Simulation summary

formula & space group & case & functional & remark & result \\
\hline
SnZn$_2$SiN$_4$ & Pmn2$_1$, No. 31 & C replacing N, Wyckoff site 4b, x = 0.22, y = 0.82, z = 0.89 & DD-RSH-CAM & further charges may be stable & E(0/−) - E$_{VBM}$ 1.53 eV; E$_{CBM}$ - E(0/−) 1.48 eV \\
Zr$_{0.267}$Nb$_{0.733}$C & Fm-3m, No. 225 & substitutionally disordered alloy & r2SCAN meta-GGA & - & formation energy from the elements -0.7 eV/atom \\
Ni$_3$In$_2$S$_2$ (nickel indium sulfide) & R-3m, No. 166 & (10-11) surface, outermost layer NiIn, subsurface S and, on the other side, outermost layer S, subsurface Ni$_2$In & r2SCAN meta-GGA & - & mean surface excess energy per unit area 1.13 J m⁻²; half the trace of the mean surface stress tensor (tensile positive) 0.9 N/m \\
Na$_2$K$_4$Si$_6$O$_{15}$ & C2/c, No. 15 & (1 0 -1) surface, outermost layer Na, subsurface O, from the bulk band edges & r2SCAN meta-GGA & - & VBM depth below vacuum 4.3 eV \\
SnAg$_2$Se$_2$S & Cmc2$_1$, No. 36 & F replacing S & HSE06 hybrid DFT & - & E(+/−) - E$_{VBM}$ 0.42 eV; E$_{CBM}$ - E(+/−) 0.39 eV \\
Cu$_2$ZnGeTe$_{3.917}$S$_{0.083}$ & I-4, No. 82 & substitutionally disordered alloy & r²SCAN+rVV10 & - & mixing energy 3.4 meV per atom; alloy interaction parameter 0.333 eV per shared site; crystallographic density D$_x$ 6.00 g/cm3; excess volume relative to Vegard's law 0.0 % \\
Cu$_2$GaCrO$_4$ (copper gallium chromium oxide) & P-3m1, No. 164 & (10-11) surface, outermost layer a half layer of O, subsurface a half layer of CuO, a half layer of Cr, a half layer of CuO, a half layer of O and Ga & r²SCAN+U & - & m$_{loc}$ of the uppermost Cr sites 2.38 Bohr magnetons \\
K3Ta3O6(BO3)2 & P-62m & (10-10) surface, ending in half a plane of O over K & r2SCAN meta-GGA & - & shift of the outer O atoms toward the vacuum, relative to the slab midplane -0.07 Å \\
Li$_2$MgSi (lithium magnesium silicide) & P-43m, No. 215 & Zn replacing Li, Wyck. 1a, frac. coords. 0 0 0 & HSE06 hybrid DFT & - & E(+/0) - E$_{VBM}$ 0.48 eV; E$_{CBM}$ - E(+/0) 0.02 eV \\
Sc-Mg-Ga compound Sc$_2$MgGa$_2$ & P4/mbm, No. 127 & (1 1 0) surface, outermost layer 2 Mg, subsurface Sc & r2SCAN meta-GGA & - & work function Φ 3.6 eV \\
Fe3Al2Si3 & P-1 & P on Si's site, site 2i at 0.18 0.98 0.89 & r²SCAN with HSE06 band edges & - & E$_{ZPL}$ (electron capture, initial charge +1) 0.52 eV; lattice reorganization energy λ (e⁻ capture, initial q = +1) 0.09 eV; free-to-bound emission peak (radiative electron capture, initial q = +1) 0.43 eV; luminescence band width at room temperature for capture of an electron by the defect with charge +1 0.16 eV \\
Rb2LiDyBr6 & Fm-3m & (100) surface, ending in half a plane of Rb2Br2 over LiDyBr4 & r²SCAN+rVV10 & 4f levels left out & calculated surface bandgap E$_g$ 4.65 eV \\